Calculations on Nb on the Al site in α-alumina (charge -1, spin 3/2, about C3 symmetry, nucleus: Al with 6 O at 1.79 to 2.01 Å, 3.24 Å from the atom with the most spin, mean of 3 alike) with DD-PBE0 on HSE06 geometries (remark: the isotropic part lacks core polarization) yield an isotropic ²⁷Al hyperfine coupling a of 4.29 MHz and an axial ²⁷Al hyperfine coupling b (A∥ = a + 2b) of 0.51 MHz.
With PBEsol on HSE06 geometries, we obtain for Re on the Al site in AlN (aluminum nitride) (charge +2, spin 1, about C3v symmetry, nucleus: Al with 4 N at 1.85 to 1.97 Å, 3.05 Å from the atom with the most spin, mean of 3 alike) (remark: the isotropic part lacks core polarization) an isotropic ²⁷Al hyperfine coupling a of 17.7 MHz and an axial ²⁷Al hyperfine coupling b (A∥ = a + 2b) of 1.51 MHz.